Simulation summary

Calculations on NiCoZr3 (C2/m, No. 12) with r2SCAN yield a Zr 4d partial density of states at the Fermi level per eV per Zr atom of 0.84, a Co 3d partial density of states at the Fermi level per eV per Co atom of 0.51 and a Ni 3d partial density of states at the Fermi level per eV per Ni atom of 0.38. Calculations on Sr6P3O2 (I4/mmm, No. 139) with r2SCAN+rVV10 yield a spectral width of the hyperbolic regime of 0.16 eV and an average interband contribution to Im(ε) in the 800–2500 nm range of 4.3. Calculations on NdCu3Ru4O12 (Im-3) with r2SCAN yield a Cu local moment (4f moments not included) of -0.42 μ_B, a Ru local moment (4f moments not included) of 0.83 μ_B and an O local moment (4f moments not included) of 0.07 μ_B. With HSE06, we obtain for NiNaRb2Cl6 (P-3m1, No. 164) a calculated bandgap E_g for a single spin orientation of 3.91 eV. Calculations on Ac2CeLiS5 (Cmc2_1, No. 36) with r2SCAN yield a hull distance of 27 meV/atom, a cohesive energy of 5.36 eV per atom, a calculated density of 5.66 g/cc and a formation energy with SOC of -2.312 eV per atom. Calculations on In6MgSr (Amm2, No. 38) with r2SCAN yield a lightness (L*) of 89, a CIELAB a* of 1, a b* value of 1 and a CIE 1976 a,b chroma of 1. With r2SCAN, we obtain for Ca10Sb4O3 (I4/mmm, No. 139) an interband ε_2 at 3 eV of 5.9 and an interband ε_2 at 5 eV of 9.5. With r2SCAN with spin–orbit coupling, we obtain for YAgSe2 (P-3m1) a spin splitting of the valence band of 0.00 meV, a valence-band spin-splitting coefficient α of 0.00 eV Å, a spin-orbit-induced spin splitting in the conduction band of 0.00 meV and a conduction-band spin-splitting constant α of 0.00 eV Å.